First-principles data

near-interfacial H_i defect in the a-Al₂O₃/single-layer MoS₂ heterostructure, 0.4 Å from interface 1 on the monolayer MoS₂ side, q = +1: bonded to 1 O, q = -1: bonded to 1 S by HSE06+D3(BJ) (remark: one site in one model; includes a wider rearrangement of the stack; its depth differs with its charge; this method missed its lab check) → effective correlation energy U (charge 0) -2.07 eV
hydrogen replacing one aluminum atom in the outermost layer of the (110) surface of RuAl terminated by aluminum and ruthenium, side-of-vacancy site for H, vacancy formation energy included by rev-vdW-DF2 → height of H above the clean surface's top atoms 0.76 Å, displacement of H from the lattice site 1.73 Å, distance from H to the nearest Ru 1.76 Å, Bader charge of H -0.23 e, largest displacement of a host atom 0.22 Å
α-In₂Se₃-type Ga₂Te₃ bilayer with AcBbA BcCaB stacking and the fourfold-coordinated cations of both layers next to the interface, registry given bottom first, anions in caps by DFT (LDA) (remark: not checked against measurements; rough, as the gap is nearly or fully closed; a layer's own planes slip at some shifts, so it may keep its form only by symmetry) → valence band maximum relative to the vacuum above -5.226 eV, conduction band minimum relative to the vacuum above -5.228 eV
zincblende gallium phosphide (#216), tantalum at the gallium position, ground-state structure at each charge state q by DFT-r2SCAN (remark: not checked against measurements) → lowest principal value of the elastic dipole (positive if it expands the crystal) (charge +1, Fermi level at the valence band top) 3.2 eV, middle principal value of the elastic dipole (positive if it expands the crystal) (charge +1, Fermi level at the valence band top) 5.4 eV, highest principal value of the elastic dipole (positive if it expands the crystal) (charge +1, Fermi level at the valence band top) 5.4 eV